Computed values

According to HSE06 on r2SCAN geometries, an O atom (bonded to 1 In, 1 Ga and 1 Zn; 3.52 Å from the defect) at an O vacancy (charge +2; the missing O was bonded to 1 In, 1 Ga and 1 Zn; nearest metals In at 2.2 Å, Zn at 2.7 Å, Ga at 2.8 Å, Zn at 3.0 Å and Zn at 3.2 Å) in amorphous InGaZnO4 of low density (5.24 g/cm³) (remark: such values missed their lab check; a learned potential made the glass) has a ¹⁷O QCC (C_Q) of -4.73 MHz.
At the HSE06 on r2SCAN geometries level, an O atom (bonded to 1 In, 1 Ga and 2 Zn at 1.90 to 2.22 Å) in amorphous multicomponent oxide with In, Ga and Zn cations in a mole ratio of 2:3:1 (quenched sample no. 2, free of defects) (remark: such values missed their lab check; a learned potential made the glass) shows a ¹⁷O QCC (C_Q) of 1.81 MHz.
According to r²SCAN, an O atom (bonded to 2 In, 1 Ga and 1 Zn; 2.55 Å from the defect) at an O vacancy holding two H (charge +2; as one H on metal and a hydroxyl; the missing O was bonded to 2 Ga and 1 Zn; nearest metals Ga at 1.8 Å, Ga at 1.9 Å, Zn at 2.1 Å, Ga at 2.5 Å and Ga at 3.7 Å) in amorphous multicomponent oxide with In, Ga and Zn cations in a mole ratio of 2:1:1 (remark: such values missed their lab check; a learned potential made the glass) has a ¹⁷O QCC (C_Q) of 4.13 MHz and an asymmetry parameter η of the electric field gradient tensor of 0.59.
At the LAK on r2SCAN geometries level, an O atom (bonded to 3 In at 2.04 to 2.10 Å) (the 2nd highest in coupling of 3 such) in amorphous-phase In₂O₃ (quenched sample no. 1, free of defects) (remark: such values missed their lab check; a learned potential made the glass) shows a ¹⁷O QCC (C_Q) of 3.42 MHz.
According to HSE06 on r2SCAN geometries, an O atom (bonded to 3 In; 2.71 Å from the defect) at interstitial H (charge -1; as H on metal; nearest metals In at 1.8 Å, In at 2.2 Å, Ga at 2.6 Å, In at 2.8 Å and In at 3.4 Å) in amorphous multicomponent oxide with In, Ga and Zn cations in a mole ratio of 3:1:1 (remark: such values missed their lab check; a learned potential made the glass; usually not the lowest form at this charge; includes a lasting rearrangement of the glass) has a ¹⁷O QCC (C_Q) of 3.87 MHz.
According to r2SCAN with semicore states, an O atom (bonded to 4 In at 2.06 to 2.34 Å) in amorphous indium gallium oxide with an atomic In:Ga ratio of 2:1 (quenched sample no. 1, free of defects) (remark: such values missed their lab check; a learned potential made the glass) has a ¹⁷O QCC (C_Q) of -1.94 MHz.
At the HSE06 on r2SCAN geometries level, an O atom (bonded to 2 In and 3 Zn; 3.60 Å from the defect) at interstitial H (charge -1; as a hydroxyl; nearest metals Zn at 2.0 Å, In at 2.4 Å, In at 2.7 Å, In at 2.7 Å and In at 3.0 Å) in amorphous In-Zn oxide (In:Zn = 1:1) (remark: such values missed their lab check; a learned potential made the glass; metals trap two of the electrons, and in HSE06 such forms are almost never as stable as charge +1) shows a ¹⁷O QCC (C_Q) of 3.27 MHz.
At the r2SCAN with semicore states level, an O atom (bonded to 2 In and 1 Ga at 1.81 to 2.25 Å) in amorphous multicomponent oxide with In, Ga and Zn cations in a mole ratio of 4:2:3 (quenched sample no. 4, free of defects) (remark: such values missed their lab check; a learned potential made the glass) shows a ¹⁷O QCC (C_Q) of 3.85 MHz.
According to LAK on r2SCAN geometries, an O atom (bonded to 3 In and 1 Zn; 2.07 Å from the defect) at an O vacancy holding one H (charge +1; as H on metal; the missing O was bonded to 3 In and 1 Zn; nearest metals Zn at 1.9 Å, In at 2.2 Å, In at 2.3 Å, In at 2.7 Å and Zn at 3.6 Å) in amorphous multicomponent oxide with In, Ga and Zn cations in a mole ratio of 1:1:2 (remark: such values missed their lab check; a learned potential made the glass; includes a lasting rearrangement of the glass) has a ¹⁷O QCC (C_Q) of 2.70 MHz.
According to r2SCAN with semicore states, an O atom (bonded to 3 Ga at 1.79 to 2.22 Å) in amorphous gallium zinc oxide with an atomic Ga:Zn ratio of 5:1 (quenched sample no. 1, free of defects) (remark: such values missed their lab check; a learned potential made the glass) has a ¹⁷O QCC (C_Q) of -5.44 MHz.
According to r²SCAN, an O atom (bonded to 4 In; 3.44 Å from the defect) at interstitial H (charge +1; as a hydroxyl; nearest metals Ga at 2.7 Å, In at 2.8 Å, In at 2.8 Å, In at 2.8 Å and Zn at 2.9 Å) in amorphous multicomponent oxide with In, Ga and Zn cations in a mole ratio of 3:1:2 (remark: such values missed their lab check; a learned potential made the glass; includes a lasting rearrangement of the glass) has a ¹⁷O QCC (C_Q) of 2.60 MHz and an asymmetry parameter η of the electric field gradient tensor of 0.36.
At the r²SCAN level, an O atom (bonded to 3 In and 1 Zn; 3.74 Å from the defect) at an O vacancy (charge 0; the missing O was bonded to 4 In; nearest metals In at 1.8 Å, In at 2.2 Å, In at 2.3 Å, In at 2.5 Å and In at 3.7 Å) in amorphous multicomponent oxide with In, Ga and Zn cations in a mole ratio of 5:1:3 (remark: such values missed their lab check; a learned potential made the glass) shows a ¹⁷O QCC (C_Q) of 2.48 MHz and an asymmetry parameter η of the electric field gradient tensor of 0.83.
At the LAK on r2SCAN geometries level, an O atom (bonded to 2 In, 1 Ga and 1 Zn; 3.88 Å from the defect) at interstitial H (charge +1; as a hydroxyl; nearest metals Ga at 2.3 Å, Ga at 2.5 Å, Ga at 2.6 Å, In at 2.7 Å and In at 3.5 Å) in amorphous multicomponent oxide with In, Ga and Zn cations in a mole ratio of 2:2:1 (remark: such values missed their lab check; a learned potential made the glass; includes a lasting rearrangement of the glass) shows a ¹⁷O QCC (C_Q) of -2.71 MHz.
According to LAK on r2SCAN geometries, an O atom (bonded to 3 Ga; 2.89 Å from the defect) (the higher in coupling of 2 such) at an O vacancy (charge 0; the missing O was bonded to 4 Ga; nearest metals Ga at 1.4 Å, Ga at 2.0 Å, Ga at 2.1 Å, Ga at 2.2 Å and Ga at 3.4 Å) in amorphous-phase Ga₂O₃ (remark: such values missed their lab check; a learned potential made the glass) has a ¹⁷O QCC (C_Q) of 5.37 MHz.
According to r2SCAN with semicore states, an O atom (bonded to 2 Ga and 2 Zn at 1.87 to 2.25 Å) in amorphous multicomponent oxide with In, Ga and Zn cations in a mole ratio of 1:1:4 (quenched sample no. 2, free of defects) (remark: such values missed their lab check; a learned potential made the glass) has a ¹⁷O QCC (C_Q) of 3.94 MHz.
According to HSE06 on r2SCAN geometries, an O atom (bonded to 3 In and 1 Ga at 2.10 to 2.27 Å) in amorphous In-Ga oxide (In:Ga = 3:1) (defect-free, quenched sample 1) (remark: such values missed their lab check; a learned potential made the glass) has a ¹⁷O QCC (C_Q) of 2.17 MHz.